{"compound": "SiO2(101) (α-cristobalite, 4.9 single silanols/nm²)", "system": "reaction O-H* + ZrCp(NMe2)3 → O-Zr(NMe2)3* + CpH (first ligand exchange), slab area 1.63 nm² per cell", "method": "HSE06-D3(BJ)//r2SCAN+rVV10 with a ωB97M-V cluster correction", "remark": "r2SCAN+rVV10 missed its lab check on barriers; a barrierless path may exist; a higher saddle may lie on the way; includes a rearrangement after desorption", "overall energy barrier including desorption (largest rise from any state to a subsequent one) [eV]": 1.03}